Simulation summary

With r2SCAN meta-GGA, we obtain for a neutral S vacancy in Li2SO4 [Cmcm] (42-atom cell) an average displacement of first-nearest-neighbor atoms away from the defect site of -0.405 Å and a maximum host-atom displacement Δr_max of 1.124 Å.

Calculations on a neutral vacancy on the Hf sublattice in HfCoSi [P4/nmm] (24-atom simulation cell) with r2SCAN meta-GGA yield an average displacement of first-nearest-neighbor atoms away from the defect site of -0.018 Å and a maximum host-atom displacement Δr_max of 0.109 Å.

With r2SCAN meta-GGA, we obtain for neutral Hf on the W site (site 2 of 2) in ordered Hf0.5Ti0.5WO4 [Cmm2] (24-atom simulation cell) an average displacement of first-nearest-neighbor atoms away from the defect site of 0.088 Å and a maximum host-atom displacement Δr_max of 0.201 Å.

Calculations on a neutral vacancy on the Si sublattice (site 7 of 11) in Ge4Si11C [Cm] (32-atom simulation cell) with DFT (PBEsol) yield an average displacement of first-nearest-neighbor atoms away from the defect site of -0.316 Å and a maximum host-atom displacement Δr_max of 0.511 Å.

Calculations on a neutral La vacancy (site 2 of 2) in La6CuSe5 [C2/m] (36-atom cell) with r2SCAN meta-GGA yield an average displacement of first-nearest-neighbor atoms away from the defect site of 0.048 Å and a maximum host-atom displacement Δr_max of 0.239 Å.

With r2SCAN meta-GGA, we obtain for neutral Nb on the Ta site in TaNb3W2C3 [P3m1] (36-atom simulation cell) an average displacement of first-nearest-neighbor atoms away from the defect site of 0.012 Å and a maximum host-atom displacement Δr_max of 0.012 Å.

With r2SCAN meta-GGA, we obtain for a neutral vacancy on the In sublattice (site 1 of 3) in ordered In0.75Ga0.25P0.5Sb0.5 [Pm] (32-atom simulation cell) an average displacement of first-nearest-neighbor atoms away from the defect site of -0.667 Å and a maximum host-atom displacement Δr_max of 2.482 Å.

With r2SCAN meta-GGA, we obtain for a neutral Ge vacancy in Sc4GeSe3 [I4/mmm] (32-atom cell) an average displacement of first-nearest-neighbor atoms away from the defect site of 0.114 Å and a maximum host-atom displacement Δr_max of 0.163 Å.

With DFT (PBEsol), we obtain for neutral Mn on the Ag site (4-fold site) in Ag2MnCl5 [P1] (32-atom simulation cell) an average displacement of first-nearest-neighbor atoms away from the defect site of -0.226 Å and a maximum host-atom displacement Δr_max of 1.649 Å.

Calculations on a neutral vacancy on the Te sublattice (next to 3 Mg and 1 Zn) in ordered Mg0.25Cd0.25Zn0.5Te [R3m] (32-atom simulation cell) with r2SCAN meta-GGA yield an average displacement of first-nearest-neighbor atoms away from the defect site of -0.350 Å and a maximum host-atom displacement Δr_max of 0.888 Å.

Calculations on neutral As on the Sb site (site 2 of 2) in Ga7As5Sb2 [P1] (28-atom simulation cell) with HSE06 hybrid DFT yield an average displacement of first-nearest-neighbor atoms away from the defect site of -0.128 Å and a maximum host-atom displacement Δr_max of 0.148 Å.

Calculations on a neutral vacancy on the Ni sublattice in La2Ni2Sn [P4/mbm] (30-atom simulation cell) with r2SCAN meta-GGA yield an average displacement of first-nearest-neighbor atoms away from the defect site of 0.055 Å and a maximum host-atom displacement Δr_max of 0.211 Å.

With r2SCAN meta-GGA, we obtain for a neutral vacancy on the Ir sublattice in MgIrZn2O6 [R3] (40-atom simulation cell) an average displacement of first-nearest-neighbor atoms away from the defect site of 0.232 Å and a maximum host-atom displacement Δr_max of 0.571 Å.

Calculations on neutral Sc on the Ti site in Sc3Ti2TaN6 [C2/m] (36-atom simulation cell) with r2SCAN meta-GGA yield an average displacement of first-nearest-neighbor atoms away from the defect site of 0.039 Å and a maximum host-atom displacement Δr_max of 0.043 Å.

With r2SCAN meta-GGA, we obtain for a neutral vacancy on the In sublattice in InGa2P3 [P-4m2] (24-atom simulation cell) an average displacement of first-nearest-neighbor atoms away from the defect site of -0.139 Å and a maximum host-atom displacement Δr_max of 0.218 Å.

With r2SCAN meta-GGA, we obtain for a neutral vacancy on the Ca sublattice in Ca6Sn2NF [Fm-3m] (30-atom simulation cell) an average displacement of first-nearest-neighbor atoms away from the defect site of 0.194 Å and a maximum host-atom displacement Δr_max of 0.196 Å.

Calculations on a neutral Mg vacancy in MgSc2HfN4 [P2/m] (32-atom cell) with r2SCAN meta-GGA yield an average displacement of first-nearest-neighbor atoms away from the defect site of 0.098 Å and a maximum host-atom displacement Δr_max of 0.113 Å.

Calculations on neutral Cu on the Pd site in Pd4NiCu3 [P4/mmm] (32-atom simulation cell) with r2SCAN meta-GGA yield an average displacement of first-nearest-neighbor atoms away from the defect site of -0.046 Å and a maximum host-atom displacement Δr_max of 0.104 Å.

Calculations on a neutral vacancy on the Au sublattice in AuAg2In [P4/mmm] (32-atom simulation cell) with r2SCAN meta-GGA yield an average displacement of first-nearest-neighbor atoms away from the defect site of -0.029 Å and a maximum host-atom displacement Δr_max of 0.093 Å.

Calculations on a neutral vacancy on the Ti sublattice (site 2 of 3) in ordered Zr0.25Ti0.75PtSi [Pm] (24-atom simulation cell) with r2SCAN meta-GGA yield an average displacement of first-nearest-neighbor atoms away from the defect site of -0.019 Å and a maximum host-atom displacement Δr_max of 0.133 Å.

Calculations on neutral Sb on the Hf site in HfSbSe4 [C2/m] (36-atom simulation cell) with r2SCAN+D3(BJ) yield an average displacement of first-nearest-neighbor atoms away from the defect site of 0.057 Å and a maximum host-atom displacement Δr_max of 0.074 Å.

Calculations on a neutral vacancy on the Mg sublattice in Mg3Y3Au2Al [P-62m] (27-atom simulation cell) with r2SCAN meta-GGA yield an average displacement of first-nearest-neighbor atoms away from the defect site of -0.245 Å and a maximum host-atom displacement Δr_max of 2.600 Å.

With r2SCAN meta-GGA, we obtain for a neutral vacancy on the Cl sublattice in Cs2NbClI5 [I4mm] (36-atom simulation cell) an average displacement of first-nearest-neighbor atoms away from the defect site of 0.493 Å and a maximum host-atom displacement Δr_max of 0.493 Å.

Calculations on a neutral vacancy on the Zn sublattice (site 3 of 4) in ordered Cd0.5Zn0.5O [Cm] (32-atom simulation cell) with r2SCAN meta-GGA yield an average displacement of first-nearest-neighbor atoms away from the defect site of 0.481 Å and a maximum host-atom displacement Δr_max of 1.129 Å.